DFT results

Crystal, Symmetry, Functional, Result
Pt5Ge, C2/m, DFT-r2SCAN, smallest principal Drude plasma energy ħω_p 3.81 eV; lowest plasmon energy 23.67 eV
m-Ni4B3, -, DFT-r2SCAN, smallest principal Drude plasma energy ħω_p 2.76 eV; lowest plasmon energy 23.12 eV; spectral width of the hyperbolic regime 0.00 eV
Pt5B2, #15, DFT-r2SCAN, smallest principal Drude plasma energy ħω_p 4.77 eV; lowest plasmon energy 21.73 eV
FeIr4Al5, P4/mmm, DFT-r2SCAN, smallest principal Drude plasma energy ħω_p 3.76 eV
Fe4CoSiB2, #140, DFT-r2SCAN, smallest principal Drude plasma energy ħω_p 3.88 eV; lowest plasmon energy 22.67 eV; spectral width of the hyperbolic regime 0.00 eV
Ru2SiB2, #139, DFT-r2SCAN, smallest principal Drude plasma energy ħω_p 2.23 eV; lowest plasmon energy 23.15 eV; spectral width of the hyperbolic regime 0.00 eV
MgTaPt6, #123, DFT-r2SCAN, smallest principal Drude plasma energy ħω_p 3.31 eV; lowest plasmon energy 21.54 eV; spectral width of the hyperbolic regime 0.00 eV
BaPt3Si, P4mm, DFT-r2SCAN, smallest principal Drude plasma energy ħω_p 3.26 eV; lowest plasmon energy 22.72 eV